First-principles data

At the LDA level, an isolated sheet of tetragonal Sr2ZnO2I2 (I4/mmm, no. 139) (1 layer thick) shows an EA of 3.9 eV.
According to HSE12, a (001)-oriented monoclinic SrCoGe2O6 surface (C2/c, no. 15) (7.9 Å thick) has an EA of 2.5 eV.
According to HSE, the (11-20) surface of trigonal YCuSe2 (yttrium copper selenide) (P3m1, no. 156) (8.1 Å thick) has an EA of 2.9 eV.
According to LDA, a sheet of Ga2TeSe (P3m1) (1 layer) (remark: doubtful) has an EA of 3.9 eV.
According to GGA-PBEsol, a (010)-oriented monoclinic SnGe4C surface (Cm, no. 8) (7.6 Å thick) has an EA of 4.3 eV.
According to GGA-PBEsol, the (11-20) surface of Rb2LiRhH6 (P-3m1) (8.9 Å film) has an EA of 2.0 eV.
According to HSE, a (100)-oriented orthorhombic Ca2CdAsSb surface (Cmc21, no. 36) (4.4 Å thick) has an EA of 3.1 eV.
According to HSE, the (11-20) surface of trigonal CsYCdBr6 (cesium yttrium cadmium bromide) (P312, no. 149) (7.2 Å thick) has an EA of 2.9 eV.
At the HSE level, the (110) surface of monoclinic K2OsBr6 (potassium osmium bromide) (C2/m, no. 12) (11.7 Å thick) shows an EA of 4.8 eV.
At the GGA-PBEsol level, the (110) surface of HC2N3 (Cmc21) (11.6 Å film) shows an EA of 3.6 eV.
According to HISS+SOC, a (010)-oriented monoclinic CsClF2 surface (C2/m, no. 12) (12.1 Å thick) has an EA of 1.8 eV.
According to r²SCAN, the (100) surface of orthorhombic BaMg2O3 (barium magnesium oxide) (Immm, no. 71) (3.5 Å thick) has an EA of 1.5 eV.